Calculated properties

PBEsol gives Ti3Mo3Ge2Si (space group P-62m) a D(E) averaged from about 0.2 eV below to about 0.2 eV above EF of 0.827 states/eV per atom, a Hill shear modulus of 80.49 GPa, a Young's modulus (Voigt–Reuss–Hill average) of 211.3 GPa, an elastic tensor component C11 of 305.7 GPa, an elastic tensor component C12 of 155.3 GPa and an elastic tensor component C13 of 127.1 GPa.

DSH gives ScHAt2 (space group No. 194) a theoretical energy gap of 3.06 eV.